DFT results

According to r²SCAN, the (11-20) surface of NiAs-type TiSe (5.0 Å film) has a mean nearest-neighbor separation of 2.493 Å, a film thickness (nucleus to nucleus) of 3.807 Å and a separation of the closest pair of atoms of 2.441 Å. According to r2SCAN+SOC, the (010) surface of ordered Ga0.8Al0.2P0.6Sb0.4 (space group Cm, No. 8) (4.0 Å film) (remark: doubtful: it includes the strain energy of another functional's geometry) has a specific surface energy of 0.6 J m-2. According to vdW-DF-cx, Se substituting for Cu (site 2 of 2) in BaCu3O4 (space group Cmmm) (1 in 12) has a total spin magnetic moment of the cell of 0.910 μB and a maximum site-projected spin moment of 0.372 μB. According to CAM-B3LYP, a neutral C monovacancy (VC) (next to 2 Si and 2 Ti) in TiSiC2 (space group P-4m2, No. 115) (32-atom cell) has a computed ε(lowest unoccupied) − ε(highest occupied) of 0.000 eV and a maximum site-projected spin moment of 0.000 μB. According to r²SCAN, a substitutional Si impurity at the In site (SiIn) (6-fold site) in Ni3AgIn2 intermetallic (space group P-6m2, No. 187) (1 in 12) has a substitution energy E_sub of -0.3 eV. According to r²SCAN, a (10-10)-oriented film of Zr3Ir2PdAl3 intermetallic (about 12 Å thick (on the ordered crystal's own axes), with Ti for the outermost Zr) has a work function of 4.3 eV. At the PBEsol level, a neutral Al-on-Y antisite in YSc2AlN4 (space group R-3m) (32-atom cell, from the pure elements) shows a defect formation energy of 1.8 eV. According to r²SCAN, the (100) surface of Au6AgIn2 intermetallic (space group P42/mnm, No. 136) (4.4 Å film) has a work function of 4.4 eV. According to HSE03+SOC, the (001) surface of pseudo-scheelite CsO4I (7.2 Å film) has a computed energy gap of 4.7 eV. According to HISS, lanthanum boride (La3B4) (space group Immm, No. 71) has a computed energy gap of 0.0 eV. According to r²SCAN, a neutral Ge monovacancy (VGe) (site 2 of 2) in lanthanum platinum germanide (La8PtGe5) (space group I-4, No. 82) (28-atom cell) has an average outward breathing displacement of the defect's nearest neighbours of 0.065 Å and a maximum atomic displacement in the host lattice of 0.224 Å. According to PBEsol+U, lithium vanadium fluoride (Li2VF6) (space group P42/mnm, No. 136) has a maximum site-projected spin moment of 0.967 μB.